## ZnSiN2 (P3m1), (11-20) facet, 4.6 Å thick layer
PBE0@PBE results
calculated direct gap E_g,dir: 3.236 eV

## NbWS2Te2 (Cm)
r2SCAN+rVV10 results
DOS within ~0.2 eV of E_F: 0.601 states/eV per atom

## tetragonal YC2, (1 0 0) facet, 9.1 Å thick layer
DFT-r2SCAN results
surface energy per unit area: 1.35 J m⁻²

## HfZrS4 (hafnium zirconium sulfide) (C2/m), sheet, N = 2 layers
r2SCAN+rVV10 results
calculated direct gap E_g,dir: 1.482 eV

## intermetallic Hf6FeGa2 (P-62m), V_{Ga}^{×}, 27-atom simulation cell
DFT (LDA) results
DOS within ~0.4 eV of E_F: 1.065 states/eV per atom

## B2 SmCd, (1 1 0) facet, 5.4 Å thick layer
DFT-PBEsol results
net spin moment: 3.13 μB/atom

## CuScAsCl (R3m)
optB88-vdW results
DOS within ~0.2 eV of E_F: 0.929 states/eV per atom
average v_F: 2.307 10⁵ m/s

## Sr2Ca2SiGe (Pmn21), (1 0 0) facet, 4.9 Å thick layer
DFT-PBEsol results
vacuum work function: 2.11 eV

## Ba3Si6N2O12 (P-3)
MACE-MPA-0+D3(BJ) (machine-learned potential) results
mean atomic volume: 14.0 A^3/atom

## CuPt-ordered GaAlAs2, (11-20) facet, 8.0 Å thick layer
HSE06@PBE results
valence band maximum below the vacuum level: 5.52 eV

## CdMgTe2 (cadmium magnesium telluride) (P3m1)
DFT (LDA) results
mean atomic volume: 33.3 A^3/atom

## HgCdSeTe (R3m), (11-20) facet, 4.6 Å thick layer
SCAN results
calculated E_gap: 1.73 eV